Simulation summary

| crystal | space group | method | formation energy [eV/atom] |
|---|---|---|---|
| zirconium gallium silicide (Zr5Ga4Si) | Cmcm | DFT-r2SCAN | -0.8 |
| K2NbSbO6 | Fm-3m | DFT-r2SCAN | -2.3 |
| Ni3BeSi2 | Pnma | DFT-r2SCAN | -0.4 |
| tantalum chromium germanide (Ta11CrGe24) | C222 | DFT-PBEsol | -0.3 |